According to HSE06 hybrid DFT, an ordinary Ge–Ge bond in the vicinity of the interface of nitrided GeO$_2$ with (001) germanium (1.1 Å into the Ge from interface 2, at a site bonded to 3 Ge + 1 N) (remark: one site in one model; its rebonding leaves an atom further out short of a bond; this method missed its lab check) has an isotropic 73Ge hyperfine parameter at the most spin-polarized atom in charge state +1 of -367.2 MHz.

According to HSE06 hybrid DFT, oxygen vacancy (V_O) in the vicinity of the HfO$_2$/Ge(001) interface (1.2 Å into the amorphous HfO2 from interface 1, the upper (001) face of Ge against HfO2, at a site bonded to 1 Ge + 1 Hf) (remark: one site in one model; this method missed its lab check) has an isotropic 73Ge hyperfine parameter at the most spin-polarized atom in charge state +1 of -436.6 MHz.

According to HSE06 hybrid DFT, N on Si's site with added H near the interface of pseudomorphic Si0.75Ge0.25 on Si(001) (located in Si$_{0.75}$Ge$_{0.25}$, interface 1 at a distance of 7.9 Å) (remark: one site in one model; this method missed its lab check) has an isotropic 73Ge hyperfine parameter at the most spin-polarized atom in charge state +1 of -26.2 MHz.

At the HSE06 hybrid DFT level, interstitial hydrogen close to the interface of a HfO$_2$/SiO$_2$ bilayer on (001)-oriented Si$_{0.5}$Ge$_{0.5}$ biaxially strained to the Si lattice constant (a-SiO$_2$, 1.3 Å from interface 1 = upper Si$_{0.5}$Ge$_{0.5}$(001) surface in contact with SiO$_2$, 1-fold Si-bonded in the +1 state, 1-fold in the -1 state) (remark: one site in one model; its rebonding leaves an atom further out short of a bond; this method missed its lab check) shows an isotropic 73Ge hyperfine parameter at the most spin-polarized atom in charge state 0 of -103.8 MHz.